Calculated properties

Task: estimate the r²SCAN result for Cd4Hf3O12Sn in P-1 (+1.5% uniaxial strain parallel to [001]).
Answer: theoretical electronic band gap 2.74 eV

Task: estimate the r²SCAN result for AsBiGaLa in C2221.
Answer: average DOS within approximately ±0.2 eV of the Fermi level 0.076 states/eV per atom